Calculated properties

Calculations on Si on Hf's site next to Y on Hf's site in HfSiO4 in I41/amd (charge -2, spin 1/2, about C1 symmetry, nucleus: O with 1 Si at 1.60 Å and 1 Hf at 2.13 Å, 2.48 Å from the atom with the most spin) with r2SCAN on HSE06 geometries (remark: in a test radical the isotropic part was over 25% off the all-electron value) yield an isotropic part of the ¹⁷O hyperfine tensor of -81.2 MHz and an anisotropic ¹⁷O hyperfine coupling constant b (A∥ = a + 2b) of -6.43 MHz.